Q: What does r2SCAN+rVV10 give for Li2HfO3 (space group C2/m)?
A: The m_e* is 0.96 m0.

Task: estimate the DFT (r2SCAN) result for Ga2GeO5 (space group C2/c).
Answer: m_e* 0.26 m0